{"formula": "CdSn2Sb2", "sg": "I4_1/amd", "xc": "r2SCAN+rVV10", "net spin moment [μ_B/atom]": 0.00}
{"formula": "AgBi2SbO6", "sg": "P2_1/m", "xc": "r2SCAN+rVV10", "net spin moment [μ_B/atom]": 0.00}